Formula, Space group, Method, Result
tetragonal ordered Sr0.5Ca0.5Y, "P4mm, #99", r2SCAN meta-GGA, imaginary part of the dielectric constant due to interband transitions at 3 eV 4.1; imaginary part of the dielectric constant due to interband transitions at 5 eV 3.0
Rh10GeAs4, R-3m, r2SCAN meta-GGA, imaginary part of the dielectric constant due to interband transitions at 0.5 eV 32; imaginary part of the dielectric constant due to interband transitions at 0.75 eV 16; imaginary part of the dielectric constant due to interband transitions at 1 eV 16; imaginary part of the dielectric constant due to interband transitions at 1.25 eV 14; imaginary part of the dielectric constant due to interband transitions at 1.5 eV 12; imaginary part of the dielectric constant due to interband transitions at 2 eV 14
Ba2MgAg3Sb4, P-4m2, r2SCAN+rVV10, imaginary part of the dielectric constant due to interband transitions at 0.5 eV 2.3; imaginary part of the dielectric constant due to interband transitions at 0.75 eV 3.1; imaginary part of the dielectric constant due to interband transitions at 1 eV 4.1; imaginary part of the dielectric constant due to interband transitions at 1.25 eV 4.5; imaginary part of the dielectric constant due to interband transitions at 1.5 eV 4.5; imaginary part of the dielectric constant due to interband transitions at 2 eV 9.3
Ti3C2Bi, P63/mmc, r2SCAN meta-GGA, imaginary part of the dielectric constant due to interband transitions at 0.5 eV 56; imaginary part of the dielectric constant due to interband transitions at 0.75 eV 37; imaginary part of the dielectric constant due to interband transitions at 1 eV 35; imaginary part of the dielectric constant due to interband transitions at 1.25 eV 30; imaginary part of the dielectric constant due to interband transitions at 1.5 eV 19; imaginary part of the dielectric constant due to interband transitions at 2 eV 13
HfIr3Al2, P4/mmm, r2SCAN meta-GGA, imaginary part of the dielectric constant due to interband transitions at 3 eV 12; imaginary part of the dielectric constant due to interband transitions at 5 eV 10
orthorhombic Ir1 Mo2 Pd1, "Pmm2, #25", r2SCAN meta-GGA, imaginary part of the dielectric constant due to interband transitions at 3 eV 28; imaginary part of the dielectric constant due to interband transitions at 5 eV 11
tetragonal Cu1 Ni2 Ti1, "I4/mmm, #139", r2SCAN meta-GGA, imaginary part of the dielectric constant due to interband transitions at 0.5 eV 2.1; imaginary part of the dielectric constant due to interband transitions at 0.75 eV 8.0; imaginary part of the dielectric constant due to interband transitions at 1 eV 27; imaginary part of the dielectric constant due to interband transitions at 1.25 eV 38; imaginary part of the dielectric constant due to interband transitions at 1.5 eV 30; imaginary part of the dielectric constant due to interband transitions at 2 eV 32
Sr2MgRh4As3, P-4m2, r2SCAN meta-GGA, imaginary part of the dielectric constant due to interband transitions at 3 eV 8.7; imaginary part of the dielectric constant due to interband transitions at 5 eV 5.3